DFT results

At the HSE06 ΔSCF level, a Hf atom (bonded to 5 O at 2.00 to 2.63 Å and 1 Hf at 3.24 Å; 1.7 Å from the defect's centre; 1.1 Å into the monoclinic HfO2 from the interface) at an O vacancy (charge 0; 0.7 Å into the monoclinic HfO2 from the interface) in a stack of monoclinic HfO2(001) on amorphous SiO2 (remark: atoms' shifts narrowly missed their lab check; one small model of the interface; the frozen core made Hf's shifts 21% too large in test molecules) shows a Hf 4f core-level shift (CLS) referenced to the mean binding energy within the m-HfO2 in the absence of the defect of -0.69 eV.